compound; symmetry; case; method; remark; result
NaCl-type ZnO with Ca substituting 50% of the cations; -; zero pressure, one Zn24Ca24O48 SQS; DFT (LDA); the same calculation in HSE06 missed its lab check; calculated band gap (counting any defect levels) 2.28 eV
rock salt titanium nitride; Fm-3m; vacancy-assisted diffusion of substitutional In on Ti sites, path: the lowest for long-range travel; DFT-r2SCAN; not checked against measurements; migration barrier 3.81 eV
substrate-free ZrO2 film with a thickness of 8 cation layers, cut parallel to the (011) plane of the polar Pca21 crystal; -; c is the polar axis, positive surface N-doped and negative surface F-doped, each on 1 of its O sites per 38 Å² cell; one-shot HSE06 on r2SCAN+rVV10 orbitals and geometries; "not checked against measurements; rough, as the bare film leaves this phase"; energy change from the bare film (per pair of charges put on the faces, taking up HF and NH3 and giving off H2O, negative if favorable) 1.964 eV
GeH4(ads) on bare β-phase Ga2O3(010); -; coverage 0.73 × 10¹⁴ cm⁻², molecular state; r2SCAN+rVV10; "the surface is metastable, as it has a lower form; at best metastable, as a reacted form is lower in r2SCAN+rVV10"; "deformation energy of the surface 0.08 eV; deformation energy of the adsorbate 0.04 eV; interaction energy of the deformed adsorbate and surface -0.85 eV; nonlocal dispersion term of the adsorption energy -0.21 eV; zero-point energy change on adsorption 0.05 eV; highest harmonic wavenumber of the adsorbate 2221 cm-1"
Hf in place of one Ta atom 1.3 Å below the Al-terminated Al3Ta(110) surface; -; -; BEEF-vdW on rescaled rev-vdW-DF2 geometries; the same calculation in rev-vdW-DF2 missed its lab check on pure metals; "substitution energy (Hf taken from solid Hf, Ta returned to solid Ta) -0.27 eV; segregation energy (from the like site 4.0 Å deep, negative if this site is favored) -0.14 eV"
arsenic triselenide (As2Se3); C2/m; interstitial W atom; r2SCAN+rVV10 with HSE06 band edges; "a lower state may be missing; spin-orbit coupling matters here, and is left out; less sure for a partly filled d or f shell; a charge may not be stable; an unsure finite-size correction; this method missed its lab check"; "transition level above valence band (+5/+4) 0.03 eV; transition level below conduction band (+5/+4) 1.03 eV"
cubic boron phosphide; -; As at the B position, defect charge +2, carrier-phonon scattering not included; HSE06 (partly with r2SCAN force constants) + T-matrix and Boltzmann transport; "the same calculation in r2SCAN missed its lab check on dopants that give free carriers; from a small supercell, whose images affect the defect strongly"; "lattice thermal conductivity at 300 K (1e17 defects/cm³) 531 W/(m K); lattice thermal conductivity at 300 K (1e18 defects/cm³) 496 W/(m K); lattice thermal conductivity at 300 K (1e19 defects/cm³) 369 W/(m K); lattice thermal conductivity at 300 K (1e20 defects/cm³) 183 W/(m K); lattice thermal conductivity at 300 K (1e21 defects/cm³) 62.1 W/(m K)"
an O vacancy with added H near the interface of amorphous SiO2 on amorphous InGaZnO4; -; 1.6 Å into the amorphous SiO2 from interface 1; HISS; "one site in one model; the passivant doesn't stay bonded at the defect; an unsure charge correction; the same calculation in HSE06 missed its lab check"; transition level above valence band of amorphous InGaZnO4 (+3/+1) 3.35 eV
a 5-atom Cu cluster on Si0.5Ge0.5(100)-(2×1), with one H on each dimer atom; -; lowest form found, unreacted with the surface; r2SCAN+rVV10; "this method missed its lab check; rests on an intact structure that is metastable against reacting with the surface"; "energy per atom relative to the bulk metal 1.32 eV; binding energy per atom against free atoms (positive if bound) 2.82 eV; energy to split into adsorbed clusters of 3 and 2 atoms 1.10 eV"
interstitial O in amorphous In-Ga-Zn oxide (In:Ga:Zn = 4:2:3); -; at a site where it rests at charge 0 as a peroxide ion, with O bonded to In at 2.12 Å, In at 2.20 Å, In at 2.55 Å, and O bonded to Zn at 1.94 Å, In at 2.18 Å, Ga at 2.23 Å; DFT-r2SCAN; "a learned potential made the glass; not checked against measurements, and a related check on crystals missed; a single hole may be bound too weakly; one site in one model; includes a lasting rearrangement of the glass"; "transition level below conduction band (0/-1) 0.47 eV; transition level below conduction band (-1/-2) 0.88 eV; transition level above valence band (0/-1) 0.79 eV; transition level above valence band (-1/-2) 0.37 eV"
polar Pca2₁ Hf0.5Zr0.5O2 with cation-site fractions of 6.25% Y and 6.25% Ta; -; (001) film, +2% biaxial strain, Hf14Zr14Y2Ta2O64 SQS cell, single domain, axis 1 = long axis, axis 3 ∥ P (fluorite reference); DFT (LDA); not checked against measurements; "elastic constant C11 305 GPa; elastic constant C22 374 GPa; elastic constant C33 344 GPa; elastic constant C23 115 GPa; elastic constant C13 93 GPa; elastic constant C12 104 GPa"
8-formula-unit cell of α-PbO2-phase TiO2 containing 2 In and 1 W in place of Ti atoms; -; minimum-energy configuration among those examined, symmetry P1, at zero applied stress; r2SCAN+rVV10; "not checked against measurements; the α-PbO2-type cell's phonons weren't tested"; "mean bond length of Ti 1.927 Å; effective coordination number of Ti 5.2; mean bond length of W 1.895 Å; effective coordination number of W 5.5; mean bond length of In 2.153 Å; effective coordination number of In 5.8"
isolated neutral Kr–In atom pair; -; energies in the center-of-mass system, classical scattering by the repulsive branch of the lowest state identified; scalar-relativistic Hartree-Fock; not checked against measurements; "momentum-transfer cross section (at 100 eV) 5.16 Å²; momentum-transfer cross section (at 300 eV) 3.17 Å²; momentum-transfer cross section (at 1000 eV) 1.77 Å²; momentum-transfer cross section (at 3000 eV) 0.922 Å²"
cubic yttrium oxide; Ia-3; N at the O position, charge +2, spin 1/2, about C1 symmetry, nucleus: O with 4 Y at 2.19 to 2.35 Å, 4.61 Å from the atom with the most spin; DFT-HSE06; -; "isotropic ¹⁷O hyperfine coupling a -2.25 MHz; axial ¹⁷O hyperfine coupling b (A∥ = a + 2b) -1.17 MHz; quadrupole coupling eQVzz/h of ¹⁷O -0.85 MHz; field-gradient asymmetry η 0.54; net spin on the atom (in its Voronoi cell) 0.007 electrons; net p spin on the atom (in its PAW sphere) 0.006 electrons"
methyl-terminated OSG (SiCOH) with Me/Si ≈ 0.33 (Si30C10O55H30 cell); -; one Xe atom, diffusion bottleneck in a single cell, its center 1.46 Å from the closest atom of the guest-free glass, closest contact d(Xe–H) = 2.86 Å; r2SCAN+rVV10; "not checked against measurements; the glass is a bond-switching model"; "barrier to permeation (highest point of the easiest path through the glass, relative to the free gas) 1.01 eV; barrier to diffusion (highest point of the easiest path through the glass, relative to the lowest site) 1.36 eV; zero-point correction to the barrier to permeation 0.01 eV"
β-silicon nitride; -; C at the Si position, charge state 0; DFT-r2SCAN; such values missed their lab check; "initial-state N 1s binding-energy shift from the perfect crystal (one atom 3.4 Å from the defect's centre) -0.07 eV; initial-state N 1s binding-energy shift from the perfect crystal (one atom 4.3 Å from the defect's centre) 0.14 eV"
second transition state in the aqueous cleavage of the Si-O bond of Si(OH)-O at a bridgehead of the cage Si(OSiH2O)3SiH (a cluster model of SiO2) by water; -; "3 further explicit waters, in pure water, associative path; at this point: Si-O breaks and 3 H transfers"; ωB97M-V/SMD//B3LYP-D4; -; "Si-O Wiberg bond order (bond to the leaving group) 0.47; intrinsic atomic orbital charge on the central Si 1.86 e; intrinsic atomic orbital charge on the leaving O -0.99 e"
reaction SOF4(g) + e⁻ → SOF3⁺(g) + F⁻(g) + e⁻; -; -; B2GP-PLYP-D3(BJ)//ωB97X-D3(BJ); not checked against measurements; thermochemical threshold energy at 0 K 8.90 eV
zinc-blende AlAs; F-43m; Hf on Al's site, charge +1, no free-carrier scattering, 1e20 defects/cm³; r2SCAN + T-matrix and Boltzmann transport; "this method missed its lab check on dopants that give free carriers; the defect's scattering is probably a little low"; "mean phonon-defect scattering rate from the force-constant change alone (0.5 THz) 0.029 ns⁻¹; mean phonon-defect scattering rate from the force-constant change alone (1 THz) 0.52 ns⁻¹; mean phonon-defect scattering rate from the force-constant change alone (1.5 THz) 3.4 ns⁻¹; mean phonon-defect scattering rate from the force-constant change alone (2 THz) 16 ns⁻¹; mean phonon-defect scattering rate from the force-constant change alone (3 THz) 56 ns⁻¹; mean phonon-defect scattering rate from the force-constant change alone (4 THz) 37 ns⁻¹"
RhAl; Pm-3m; randomly placed Rh atoms on Al sites, 6.1 per 100 lattice sites, or 12% of the Al sites; DFT-PBEsol; -; density of states at the Fermi level 0.55 states/(eV atom)
clean Co(0001) surface versus an a-SiO2 surface with 4.1 OH groups per nm²; -; initial uptake of bis(cyclopentadienyl)dihydridomolybdenum with no inhibitor, 10 Pa precursor partial pressure; transition-state theory on rev-vdW-DF2//r2SCAN+rVV10 (no better than guessing on published processes); "this method missed its lab check on sticking probabilities; first steps on ideal surfaces, not a film's selectivity; one patch of a glass that a learned potential made; the slab has a lower form; this approach missed its lab check on selectivity; uptake on Co(0001) may be too high; uptake on SiO2 may be too high"; log10 of the uptake rate on Co(0001) over that on SiO2 (350 °C) 6.5
amorphous InGaZnO4 generated with a cooling rate of 270 K/ps; -; O atom (bonded to 1 In and 3 Zn at 1.89 to 2.11 Å), pristine, quenched model 7; r2SCAN with semicore states; "such values missed their lab check; a learned potential made the glass"; quadrupole coupling C_Q of ¹⁷O -2.11 MHz
ordered Hf0.5Zr0.5O2; Pc; Ge at the Hf position, polar orthorhombic phase, Hf and Zr in alternate (001) planes, charge -1, spin 1/2, about C1 symmetry, nucleus: O with 1 Hf at 2.09 Å, 2 Zr at 2.10 to 2.22 Å and 1 Ge at 2.39 Å, 2.39 Å from the atom with the most spin; PBEsol on HSE06 geometries; this charge is never the stable one; "isotropic ¹⁷O hyperfine coupling a -20.5 MHz; axial ¹⁷O hyperfine coupling b (A∥ = a + 2b) -6.07 MHz; quadrupole coupling eQVzz/h of ¹⁷O -0.87 MHz; net spin on the atom (in its Voronoi cell) 0.047 electrons"
a-InGaZnO (In:Ga:Zn = 1:3:6); -; "O atom (bonded to 1 In and 3 Zn; 3.89 Å from the defect) at interstitial H (charge -1; as a hydroxyl; nearest metals Zn at 2.4 Å, Ga at 2.4 Å, Zn at 2.6 Å, Ga at 2.9 Å and Zn at 3.2 Å)"; HSE06 on r2SCAN geometries; "such values missed their lab check; a learned potential made the glass; it may ionize in a larger cell; metals trap two of the electrons, and in HSE06 such forms are almost never as stable as charge +1"; quadrupole coupling C_Q of ¹⁷O -1.82 MHz